First-principles data

Crystal; Case; Functional; Remark; Segregation energy per solute, mean, from its most favourable site in bulk Cu (negative if bound) [eV]
C at the asymmetric 35.4° grain boundary (1 -4 1)/(-11 -4 5) (Σ27) in fcc Cu; lowest arrangement found, 9.83 solute atoms per nm²; DFT (r2SCAN); "not checked against measurements; the solute changed the boundary's structure; a lower structure may exist"; -1.48